DFT results

Crystal & Space group & Method & DOS near E$_F$ (about ±0.4 eV) [states/eV per atom] \\
\hline
N$_3$NbTa$_2$ & P-62c, No. 190 & PBEsol+SOC & 0.122 \\